{"formula": "YGe₃", "sg": "Cmcm, No. 63", "xc": "DFT-r2SCAN", "enthalpy of formation [eV/atom]": -0.47}
{"formula": "Li3AgTe2", "sg": "P-4m2", "xc": "r²SCAN+rVV10", "atomic volume [Å³/atom]": 23.2}
{"formula": "Y₂Cl₃", "sg": "C2/m, No. 12", "xc": "r²SCAN+rVV10", "crystal density [g/cm³]": 3.69, "formation energy with respect to competing phases [meV atom⁻¹]": -61, "E_coh per atom [eV/atom]": 4.76}
{"formula": "SrCu₂SiSe₄", "sg": "I222, No. 23", "xc": "DFT-PBE", "enthalpy of formation [eV/atom]": -0.72}
{"formula": "Li₂GeWO₆", "sg": "R3, No. 146", "xc": "DFT-r2SCAN", "net spin moment [μB/atom]": 0.00}
{"formula": "CdMo3S4", "sg": "P1", "xc": "DFT-r2SCAN", "crystal density [g/cm³]": 5.82, "formation energy with respect to competing phases [meV atom⁻¹]": -9, "E_coh per atom [eV/atom]": 4.48}
{"formula": "(ClO₂)PF₆", "sg": "Cmm2, No. 35", "xc": "r²SCAN+rVV10", "net spin moment [μB/atom]": 0.00}
{"formula": "YTe₅", "sg": "P4/nmm, No. 129", "xc": "r²SCAN+rVV10", "crystal density [g/cm³]": 6.44, "E_coh per atom [eV/atom]": 3.48, "N(EF) [per eV per atom]": 0.383}